Simulation summary

crystal & system & theory & remark & result \\
\hline
MoO$_2$Br$_2$* + SiH$_3$* -> MoO$_2$Br* + SiH$_3$Br* on Si-terminated tetragonal MoSi$_2$ (112) & - & harmonic transition-state theory on optB88-vdW//rev-vdW-DF2 & the same calculation in rev-vdW-DF2 missed its lab check on barriers & log10 of the forward rate constant in s⁻¹ (200 °C, per site at unit coverages) 0.7; log10 of the forward rate constant in s⁻¹ (300 °C, per site at unit coverages) 2.7; log10 of the forward rate constant in s⁻¹ (400 °C, per site at unit coverages) 4.1 \\
dissociative attachment process e + OsH$_2$ → H⁻ + OsH in the gas phase & - & CCSD(T)//ωB97X-D3(BJ) & not checked against measurements & thermochemical threshold energy at 0 K 2.05 eV \\
anatase polymorph of TiO$_2$ with substitution of 1 Ti by Al and 1 O by F in every 8 formula units & lowest-energy config. found, zero-stress cell, s.g. Cm, ideal-anatase axes a ≤ b, monodomain, const. strain, 0 K & DFT-PBEsol & the same calculation in r2SCAN+rVV10 missed its lab check & permittivity between fields of ±1 MV/cm (along a) 53.4; polarization induced by 1 MV/cm (along a, in the stiffer sense) 4.64 μC/cm²; energy density stored at 1 MV/cm (along a, in the stiffer sense) 2.29 J/cm³; polarization induced by 1 MV/cm (along a, in the softer sense) 4.65 μC/cm²; energy density stored at 1 MV/cm (along a, in the softer sense) 2.29 J/cm³ \\
otherwise H-covered Si(001)-2×1 & reaction Si2H5* → SiH* + SiH4(g) (elimination from an adsorbed fragment; the group's SiH3 leaves with one of its own H atoms) at the two atoms of one dimer (Si-Si2H5 and Si-H), 2.36 nm² cell & transition-state theory on ωB97M-V//r2SCAN+rVV10 with a CCSD(T) cluster correction & not checked against measurements; the products lie above the transition state & log10 of the rate constant of crossing the barrier in s⁻¹ (400 °C) -0.5; log10 of the rate constant of crossing the barrier in s⁻¹ (600 °C) 2.7; log10 of the rate constant of crossing the barrier in s⁻¹ (800 °C) 4.7; log10 of the rate constant of crossing the barrier in s⁻¹ (1000 °C) 6.1 \\
dissociation of adsorbed Ti(CH$_3$)Cl$_2$ into Ti(CH$_3$)Cl* and Cl* on Si-terminated C54 TiSi$_2$(111) & - & rev-vdW-DF2 & this method missed its lab check; a pose that displaces a surface atom is lower & activation barrier from the adsorbed reactant 0.30 eV \\
gaseous TaCl2(OEt)⁻ & doublet, anion of: dichloro(ethoxo)tantalum & B2GP-PLYP-D3(BJ)//ωB97X-D3(BJ) & - & electronic energy of the quartet relative to the doublet 0.36 eV \\
amorphous In-Ga-Zn oxide (In:Ga:Zn = 3:1:2) & In atom (bonded to 5 O and 1 H; to 6 O without the defect; 2.35 Å from the defect) at an O vacancy holding one H (charge -1; as H on metal; the missing O was bonded to 2 In and 1 Ga; nearest metals Ga at 1.8 Å, In at 2.2 Å, In at 2.4 Å, Ga at 3.4 Å and Zn at 3.5 Å) & LAK on r2SCAN geometries & such values missed their lab check, which had only other elements; a learned potential made the glass; it may ionize in a larger cell; metals trap two of the electrons, and in HSE06 such forms are almost never as stable as charge +1 & quadrupole coupling C_Q of ¹¹⁵In -221 MHz \\
the gas-phase ion-pair formation e⁻ + WSCl → WS⁺ + Cl⁻ + e⁻ & - & B2GP-PLYP-D3(BJ)//ωB97X-D3(BJ) & not checked against measurements; spin-contaminated & thermochemical threshold energy at 0 K 8.70 eV \\
BO(a) → B(a) + O(a) dissociation step on the Al/Sc-terminated Al$_3$Sc(111) facet & - & RPBE//rev-vdW-DF2 & not checked against measurements; the surface itself rearranges; an adsorbed atom has sunk below the surface & reaction energy (each species adsorbed separately) -0.63 eV \\
BH$_2$N(CH$_3$)$_2$(a) → BHN(CH$_3$)$_2$(a) + H(a) on the Mo(110) facet & - & r2SCAN+rVV10//rev-vdW-DF2 & not checked against measurements & reaction energy (each species adsorbed separately) -0.03 eV \\
reaction [MoO$_4$]²⁻ + C$_3$H$_6$O$_3$ ⇌ [MoO$_3$(C$_3$H$_4$O$_3$)]²⁻ + H$_2$O in aqueous solution & ligand, in any protonation state: L-lactate & r2SCAN-D4/SMD//B3LYP-D4 with no outer waters & not checked against measurements, and ωB97M-V/SMD's mean absolute error on binding constants is 8.1 log units & log10 of the equilibrium constant at 25 °C 6.4 \\
adlayer of NbCp on Si-terminated NbSi2(10-12) & in-plane cell area 1.53 nm² & rev-vdW-DF2 & the program warned about an electronic state & work function (5.2 per nm²) 3.21 eV; mean Bader charge per adsorbate (5.2 per nm²) 0.34 e \\
NaCl-type ScBi & r2SCAN-optimized geometry & LAK & without dispersion, so weakly bound layers or chains may lie too far apart & ballistic conductance per area (across the (001) plane) 0.149 ×10¹⁵ S/m²; ballistic conductance per area (across the (110) plane) 0.153 ×10¹⁵ S/m²; ballistic conductance per area (across the (111) plane) 0.156 ×10¹⁵ S/m² \\
oxygen vacancy in amorphous In–Ga–O (In:Ga = 1:1) & - & DD-PBE0 + transition-state theory with r2SCAN prefactors & a learned potential made the glass; not checked against measurements & standard deviation over samples of the activation energy of the defect's diffusivity (charge +2, 100 to 400 °C) 0.27 eV \\
gaseous CoCl3 & name: cobalt trichloride & r2SCAN-D4//ωB97X-D3(BJ) & not checked against measurements; not a one-electron transition, so may not be a spectrum's first strong band & anion vertical detachment energy 4.13 eV \\
pristine Cu(111) & reaction AlMe2(OiPr) → AlMe(OiPr)* + Me* (AlMe2(OiPr) = isopropoxodimethylaluminium) at a full inhibitor layer of acetic acid (bound by AcOH → C2H3O2* + ½ H2; 6.7 per nm²), less one molecule per cell,, A = 1.48 nm² per cell & optB88-vdW//r2SCAN+rVV10 & not checked against measurements; the inhibitors move aside, over an unknown barrier & reaction energy (from the separated reactants to the adsorbed products) -2.01 eV \\
H_i in a-Ga-Zn-O (Ga:Zn = 1:1) & defect charge +1, hydroxyl bridging Ga and Zn via its O, with bonds of 1.87 and 2.00 Å respectively, H to next O 2.5 Å & DFT-r2SCAN & a learned potential made the glass; this method's wavenumbers just missed their lab check & harmonic O-H stretch wavenumber 3750 cm-1; O-H bond length 0.966 Å; Bader charge of H 0.60 e \\
the gas-phase ion-pair formation e⁻ + CHCl=CHCl → CHCl⁺ + CHCl⁻ + e⁻ & parent molecule: (Z)-1,2-dichloroethylene & r2SCAN-D4//ωB97X-D3(BJ) & not checked against measurements & thermochemical threshold energy at 0 K 14.23 eV \\
gaseous AlH2⁻ & singlet, anion of: aluminium dihydride & ωB97X-D3(BJ) & - & Al-H distance (center to ligand) 1.693 Å; H-Al-H angle 95 degrees \\
gas-phase reaction Ru(cyclo[CHCHCHCHN])(EtCp) + SiH(NH2)3 → RuH(EtCp) + Si(NH2)3(cyclo[NCHCHCHCH]) & second reactant: a molecular model of a hydride on nitride; surface modeled: silicon nitride & r2SCAN-D4//ωB97X-D3(BJ) & not checked against measurements & reaction enthalpy at 298 K 186.4 kJ/mol \\
Ir(111): cyclo[C(CHC)CHCHCHCH]* → cyclo[C(CHC)CCHCHCH]* + H* & - & harmonic transition-state theory on optB88-vdW//rev-vdW-DF2 & the same calculation in rev-vdW-DF2 missed its lab check on barriers & log10 of the forward rate constant in s⁻¹ (200 °C) 1.5; log10 of the forward rate constant in s⁻¹ (300 °C) 3.6; log10 of the forward rate constant in s⁻¹ (400 °C) 5.0; log10 of the backward rate constant in s⁻¹ (300 °C, per site at unit coverages) 7.7 \\
aqueous cleavage of the Ge-F bond of [GeF5-F]²⁻ by water (helped by HF) & 3 extra explicit H2O, [etchant] = 1 M, dissociative mechanism & r2SCAN-D4/SMD//B3LYP-D4 & this method missed its lab check; the change with temperature is unreliable; continuum solvation is poor at so high a charge & log10 of the Eyring rate per bond in s⁻¹ (80 °C, 1 mol/L of etchant) 0.1 \\
a-In–Ga–Zn–O with cation ratio In:Ga:Zn = 1:3:6 & Ga atom (with a share of the trapped electrons; neighbours O at 1.88, 1.88 and 1.91 Å; nearest metal Ga at 2.53 Å; 1.62 Å from the defect) at an O vacancy (charge 0; the missing O was bonded to 1 In, 2 Ga and 1 Zn; nearest metals Ga at 1.6 Å, Ga at 1.7 Å, Zn at 1.8 Å, In at 2.8 Å and Ga at 3.2 Å) & HSE06 ΔSCF on r2SCAN geometries & not checked against measurements; a learned potential made the glass & core-level Ga 2p binding-energy shift (relative to its element's mean in the defect-free film) 0.14 eV \\
amorphous Al$_2$O$_3$ capacitor with Mo(110) electrodes and 6.2 excess O atoms per nm² & Mo atom (bonded to 1 O at 2.14 Å, 8 Mo at 2.64 to 3.17 Å and 1 Nb at 3.13 Å; bonded to the added Nb; in the electrode's outer plane) at Nb on Al's site (2.1 Å into the amorphous Al2O3 from the electrode's outer plane) in a stack & LAK ΔSCF on r2SCAN geometries & atoms' shifts narrowly missed their lab check; one small model of the interface; the stack has a lower, rebuilt form & core-level Mo 3d binding-energy shift (relative to the same atom without the defect) -0.11 eV \\